DFT results

TiCoNiCu, (110) film, about 8 Å thick / r2SCAN / calculated VBM–CBM gap: 0.00 eV
SrSc₄Ni₅ in P4/mmm / PBEsol / heat of formation: -0.36 eV/atom